Computed values

With PW6B95-D3(BJ)//ωB97X-D3(BJ), we obtain for the homogeneous gas reaction in which TiBr₄ and TiCl₄ swap ligands to yield TiBr₃Cl and TiBrCl₃ (remark: not checked against measurements) an enthalpy change at 298 K from the separated reactants to the singlet activated complex of step 2 of 2 of 2.8 kJ/mol.

With PBE0-D3(BJ)//ωB97X-D3(BJ), we obtain for the gas-phase ligand exchange Ir(CH2CHCHCH2)Cp + AlCl3 → Ir(CH2CHCHCH2)Cl + AlCpCl2 (remark: not checked against measurements) an enthalpy change at 298 K from the separated reactants to the singlet activated complex of step 1 of 2 of 11.9 kJ/mol.

With PBE0-D3(BJ)//ωB97X-D3(BJ), we obtain for the gas-phase silylation W(CH3)6 + Si2H6 → W(SiH3)(CH3)5 + SiH3CH3 (remark: not checked against measurements; part of the path wasn't followed, so the barrier may be higher) an enthalpy barrier at 298 K for the singlet channel relative to the free reactants of 117.1 kJ/mol.

Calculations on the gas-phase metathesis CpMo(CO)₂(C₃H₅) + GeH₄ → CpMo(CO)₂H + GeH₃CH₂CHCH₂ with PW6B95-D3(BJ)//ωB97X-D3(BJ) (remark: not checked against measurements) yield an enthalpy change at 298 K from the separated reactants to the singlet activated complex of step 1 of 2 of 147.2 kJ/mol.

Calculations on the gas-phase reaction Hf(CH3O)(MeCp)2(CH3) + HOSiH2OSiH2OH → Hf(OSiH2OSiH2OH)(CH3O)(MeCp)(CH3) + MeCpH (path: direct proton transfer from the second OH; second reactant: a molecular model of a pair of neighbouring silanols; surface modeled: silica; MeCpH: 1-methylcyclopentadiene) with PBE0-D3(BJ)//ωB97X-D3(BJ) (remark: not checked against measurements; part of the path wasn't followed, so the barrier may be higher) yield an enthalpy change at 298 K from the separated reactants to the singlet activated complex of step 1 of 2 of 17.3 kJ/mol.

Calculations on the gas-phase ligand exchange Ta(N(CH₃)₂)5 + SiH₂Cl₂ → TaH(N(CH₃)₂)4 + SiHCl₂N(CH₃)₂ with r2SCAN-D4//ωB97X-D3(BJ) (remark: not checked against measurements) yield an enthalpy change at 298 K from the separated reactants to the singlet activated complex of step 1 of 2 of 11.4 kJ/mol.

With r2SCAN-D4//ωB97X-D3(BJ), we obtain for the gas-phase protolysis Pt(CH3)2CpCl + HCl → Pt(CH3)CpCl2 + CH4 (remark: the same calculation in ωB97M-V missed its lab check on activation energies) an enthalpy change at 298 K from the separated reactants to the singlet activated complex of step 1 of 2 of 115.5 kJ/mol.

Calculations on the gas-phase reaction Ru(cyclo[CHCHCHCHN])(EtCp) + SiH(OSiH3)3 → RuH(cyclo[CHCHCHCHN]) + Si(OSiH3)3(cyclo[C(CH2CH3)CHCHCHCH]) (second reactant: a molecular model of a hydride; surface modeled: silica) with ωB97M-V//ωB97X-D3(BJ) (remark: not checked against measurements) yield an enthalpy change at 298 K from the separated reactants to the singlet activated complex of step 2 of 2 of 212.5 kJ/mol.

Calculations on the gas-phase ligand exchange MoO2I2 + Al(N(CH3)2)3 → MoO2(N(CH3)2)I + Al(N(CH3)2)2I with PBE0-D3(BJ)//ωB97X-D3(BJ) (remark: not checked against measurements) yield an enthalpy change at 298 K from the separated reactants to the singlet activated complex of step 1 of 2 of -47.5 kJ/mol.

With PBE0-D3(BJ)//ωB97X-D3(BJ), we obtain for the gas-phase insertion Ru(CH3)Cp(CO)2 + SiF2 → Ru(SiF2CH3)Cp(CO)2 (remark: the same calculation in ωB97M-V missed its lab check on activation energies; one step's saddle wasn't found in DFT) an enthalpy change at 298 K from the separated reactants to the singlet activated complex of step 1 of 2 of 61.2 kJ/mol.

Calculations on the gas-phase ligand exchange WO2Cl2 + In(CH3)3 → WO2(CH3)Cl + In(CH3)2Cl with r2SCAN-D4//ωB97X-D3(BJ) (remark: not checked against measurements; DFT didn't confirm the whole path; a lower saddle may exist; part of the path wasn't followed, so the barrier may be higher) yield an enthalpy barrier at 298 K for the singlet channel relative to the free reactants of -17.1 kJ/mol.

Calculations on the gas-phase protolysis Ir(CH3O)F5 + CH3OH → Ir(CH3O)2F4 + HF with r2SCAN-D4//ωB97X-D3(BJ) (remark: the same calculation in ωB97M-V missed its lab check on activation energies; one step's saddle wasn't found in DFT; strong spin-orbit coupling is left out) yield an enthalpy of TS 2 of 2 at 298 K relative to the separated reactants, quartet surface of 108.0 kJ/mol.

Calculations on the homogeneous gas reaction in which WO₂Cl₂ and BBr₃ swap ligands to yield WO₂BrCl and BBr₂Cl with r2SCAN-D4//ωB97X-D3(BJ) (remark: not checked against measurements) yield an enthalpy change at 298 K from the separated reactants to the singlet activated complex of step 2 of 2 of 25.2 kJ/mol.

Calculations on the gas-phase ligand exchange Rh(hfac)(CO)2 + BH3 → RhH(CO)2 + BH2OC(CF3)(CHC(CF3)(O)) (hfac: hexafluoroacetylacetonate) with r2SCAN-D4//ωB97X-D3(BJ) (remark: not checked against measurements; one step's saddle wasn't found in DFT) yield an enthalpy change at 298 K from the separated reactants to the singlet activated complex of step 2 of 2 of -41.7 kJ/mol.

Calculations on the O-transfer channel of the gas-phase RuH₂(PF₃)₃ + N₂O reaction leading to RuH₂(O)(PF₃)₃ + N₂ with PBE0-D3(BJ)//ωB97X-D3(BJ) (remark: the same calculation in ωB97M-V missed its lab check on activation energies; a far lower saddle may exist) yield an enthalpy of the transition state at 298 K relative to the separated reactants for step 2 of 2 on the triplet pathway of 142.0 kJ/mol.

With ωB97M-V//ωB97X-D3(BJ), we obtain for the gas-phase reaction CoCp2 + Si(OCH3)(OSiH3)3 → Co(CH3O)Cp + Si(OSiH3)3(cyclo[CHCHCHCHCH]) (second reactant: a molecular model of a methoxy group; surface modeled: silica) (remark: not checked against measurements; another of the model's groups binds in the highest saddle, which may lie too low; spin-contaminated) an enthalpy of TS 1 of 2 at 298 K relative to the separated reactants, doublet surface of 140.1 kJ/mol.

With PBE0-D3(BJ)//ωB97X-D3(BJ), we obtain for the gas-phase ligand exchange Rh(EtCp)(chd) + AlCl3 → Rh(chd)Cl + Al(EtCp)Cl2 (chd: 1,3-cyclohexadiene) (remark: not checked against measurements) an enthalpy change at 298 K from the separated reactants to the singlet activated complex of step 1 of 2 of -24.6 kJ/mol.

With CCSD(T)//ωB97X-D3(BJ), we obtain for the homogeneous gas reaction in which ReF₆ and BH₃ swap ligands to yield ReHF₅ and BH₂F (remark: not checked against measurements; strong spin-orbit coupling is left out; its basis overbinds saddles with such heavy atoms, so the barrier is probably too low) an enthalpy of TS 1 of 2 at 298 K relative to the separated reactants, doublet surface of 29.9 kJ/mol.

With PBE0-D3(BJ)//ωB97X-D3(BJ), we obtain for the gas-phase ligand exchange Ta((CH3)3CN)(N(CH3)2)3 + BCl3 → Ta((CH3)3CN)(N(CH3)2)2Cl + BCl2N(CH3)2 (remark: not checked against measurements) an enthalpy change at 298 K from the separated reactants to the singlet activated complex of step 2 of 2 of -137.6 kJ/mol.

With PW6B95-D3(BJ)//ωB97X-D3(BJ) (ωB97X-V for some structures), we obtain for the gas-phase ligand exchange Mo(N(CH₃)₂)4 + Si₂H₆ → MoH(N(CH₃)₂)3 + CH₃N(CH₃)SiH₂SiH₃ (remark: not checked against measurements) an enthalpy of the transition state at 298 K relative to the separated reactants for step 2 of 2 on the triplet pathway of 35.3 kJ/mol.

With ωB97M-V//ωB97X-D3(BJ), we obtain for the gas-phase conversion of Ta(OH)₂I₃ to Ta(OH)₃I₂ via protonolysis by H₂O with release of HI (remark: this method missed its lab check on activation energies) an enthalpy change at 298 K from the separated reactants to the singlet activated complex of step 1 of 2 of -13.1 kJ/mol.

Calculations on the gas-phase ligand exchange Co(Me-amd)2 + Al(CH3)3 → Co(Me-amd)(CH3) + Al(Me-amd)(CH3)2 (Me-amd: N,N'-dimethylacetamidinate) with ωB97M-V//ωB97X-D3(BJ) (remark: not checked against measurements) yield an enthalpy of TS 1 of 2 at 298 K relative to the separated reactants, quartet surface of -103.5 kJ/mol.

Calculations on the gas-phase ligand exchange PtH(CH₃)(cod) + AlH₃ ⟶ PtH₂(cod) + AlH₂(CH₃) (cod: 1,5-cyclooctadiene) with PBE0-D3(BJ)//ωB97X-D3(BJ) (remark: not checked against measurements; one step's saddle wasn't found in DFT) yield an enthalpy change at 298 K from the separated reactants to the singlet activated complex of step 1 of 2 of -70.1 kJ/mol.

With PBE0-D3(BJ)//ωB97X-D3(BJ), we obtain for the gas-phase oxidative addition Pt(acac)2 + CH4 → PtH(acac)2(CH3) (acac: acetylacetonate) (remark: the same calculation in ωB97M-V missed its lab check on activation energies) an enthalpy change at 298 K from the separated reactants to the singlet activated complex of step 1 of 2 of 160.4 kJ/mol.

With r2SCAN-D4//ωB97X-D3(BJ), we obtain for the gas-phase addition MoO2(acac)2 + BH3 → MoH(O)(BH2O)(acac)2 (acac: acetylacetonate) (remark: not checked against measurements) an enthalpy change at 298 K from the separated reactants to the singlet activated complex of step 1 of 2 of -56.9 kJ/mol.

With r2SCAN-D4//ωB97X-D3(BJ), we obtain for the homogeneous gas reaction in which Ru(CH₂CHCH₂)₂ oxidatively adds SiH₂Cl₂ to afford Ru(CH₂CHCH₂)₂(SiH₂Cl)Cl (remark: the same calculation in ωB97M-V missed its lab check on activation energies) an enthalpy change at 298 K from the separated reactants to the singlet activated complex of step 2 of 2 of -55.5 kJ/mol.

Calculations on the gas-phase protolysis SiCl(CH3)3 + PH3 → CH3Si(CH3)2PH2 + HCl with PW6B95-D3(BJ)//ωB97X-D3(BJ) (remark: the same calculation in ωB97M-V missed its lab check on activation energies) yield an enthalpy change at 298 K from the separated reactants to the singlet activated complex of step 2 of 2 of 148.2 kJ/mol.

Calculations on the addition WO₂Cl₂(g) + HCOOH(g) → WO(HCOO)(OH)Cl₂(g) with CCSD(T)//ωB97X-D3(BJ) (remark: not checked against measurements; part of the path wasn't followed, so the barrier may be higher; its basis overbinds saddles with such heavy atoms, so the barrier is probably too low) yield an enthalpy change at 298 K from the separated reactants to the singlet activated complex of step 1 of 2 of -23.7 kJ/mol.

Calculations on the gas-phase reaction Ru(EtCp)(dmpd) + Si(NH2)4 → Ru(dmpd)(NH2) + Si(NH2)3(cyclo[C(CH2CH3)CHCHCHCH]) (second reactant: a molecular model of an amino group; surface modeled: silicon nitride; dmpd: 2,4-dimethylpentadienyl) with PW6B95-D3(BJ)//ωB97X-D3(BJ) (remark: not checked against measurements; another of the model's groups binds in the highest saddle, which may lie too low; a lower saddle may exist) yield an enthalpy change at 298 K from the separated reactants to the singlet activated complex of step 2 of 2 of 225.4 kJ/mol.

Calculations on the homogeneous gas reaction in which Ru(CH₂CHCHCH₂)(CO)₂ oxidatively adds CH₄ to afford RuH(CH₂CHCHCH₂)(CH₃)(CO)₂ with PBE0-D3(BJ)//ωB97X-D3(BJ) (remark: the same calculation in ωB97M-V missed its lab check on activation energies) yield an enthalpy change at 298 K from the separated reactants to the singlet activated complex of step 1 of 2 of 44.3 kJ/mol.

Calculations on the homogeneous gas reaction in which IrCl(CO)₃ and Si₂H₆ swap ligands to yield IrH(CO)₃ and SiH₃SiH₂Cl with PBE0-D3(BJ)//ωB97X-D3(BJ) (remark: not checked against measurements) yield an enthalpy change at 298 K from the separated reactants to the singlet activated complex of step 2 of 2 of 27.6 kJ/mol.

With PBE0-D3(BJ)//ωB97X-D3(BJ), we obtain for the gas-phase ligand exchange Ta((CH3)3CN)(N(CH3)2)3 + SiH2I2 → Ta((CH3)3CN)(N(CH3)2)2I + SiH2IN(CH3)2 (remark: not checked against measurements; a far lower saddle may exist) an enthalpy change at 298 K from the separated reactants to the singlet activated complex of step 2 of 2 of -25.7 kJ/mol.